First-principles data

NbCd3 (Pm-3m); PET-OMat-S (machine-learned potential); formation energy 0.13 eV/atom
YAsO3 (R3m); DD-PBE0; computed band gap 6.63 eV
Ta2SiGe3 (C2); r2SCAN meta-GGA; electron-phonon coupling constant λ 0.434; electrons' mean free path at 300 K 6.337 nm
ZrNbTi2Si4 (Pm); HISS; computed band gap 0.00 eV
Ge5Si (P3m1), uniaxially strained by +1.6% along [0001]; r2SCAN-L; energy relative to the unstrained cell -0.004 meV/atom; uniaxial stress, positive in tension 2.066 GPa
NbV2N (C2/m); r2SCAN meta-GGA; volume 12.4 Å³/atom
Cu2CdGeSeTe3 (Cm), (001) in-plane biaxial strain of +0.75%; GGA-PBEsol (remark: without LO-TO splitting); highest zone-center phonon 231 cm-1
HfTi2B6 (P6/mmm); r2SCAN meta-GGA; volume 9.0 Å³/atom
TiTa4 (R-3m); MACE-MPA-0 (machine-learned potential) (remark: without LO-TO splitting); highest zone-center phonon 178 cm-1
La3YC8 (Immm); TPSS (remark: doubtful: it includes the strain energy of another functional's geometry); energy of mixing from YC2 and LaC2 in the I4/mmm structure 24.05 meV/atom
CaNiCuSi (P-6m2); GGA-PBEsol; elastic constant C33 111.4 GPa; elastic constant C44 22.52 GPa; Poisson's ratio (Hill average) 0.281; longitudinal speed of sound in a polycrystal 5.409 km/s; transverse speed of sound in a polycrystal 2.987 km/s; elastic Debye temperature 386.0 K
rhombohedral barium titanium oxide (R3m), uniaxially strained by -0.8% along [1-100]; HSE06 hybrid DFT; computed band gap 3.66 eV [experimental value: BaTiO3 (perovskite): band gap 3.2 eV (approximate, undoped)]
Hf3MnO (Pm-3m); r2SCAN meta-GGA; density 11.96 g/cm³; mean distance to the nearest neighbour 2.373 Å; lattice constant a 4.383 Å; mean distance from the Hf site to its 2 nearest neighbours 2.191 Å
Ga5As4Sb (I-4m2), on the lattice of In5As4Sb; HSE06 hybrid DFT; computed band gap 0.00 eV
SrLaAg2Si2 (P-3m1), keeping the SrLaAg2Ge2 lattice; MS-PBEl; density of states within about 0.2 eV of the Fermi level 0.487 states/eV per atom
Ti2TaMo3 (Cmmm), uniaxially strained by -1% along [100]; EAM (force field); volume 16.4 Å³/atom